Simulation summary

Formula; Symmetry; Functional; Remark; E_rel (reference: P21/m ordering, 0% unlike pairs) [meV per atom]
WMoO6; Pm; PET-OMAD-S (machine-learned potential); doubtful: it includes the strain energy of another functional's geometry; -2.048